First-principles data

HISS predicts that an N dangling bond (backed by three Ga) with S in place of the N near the interface of Al2SiO5 on GaN(0001) (1.2 Å into the GaN from interface 2, the N face, (000-1), of GaN against Al2SiO5) (remark: one site in one model; not checked against measurements) has a passivation reaction energy (negative if exothermic) exchanging atoms with orthorhombic S8 and N2 molecules (Fermi level at mid-gap of GaN) of -1.98 eV.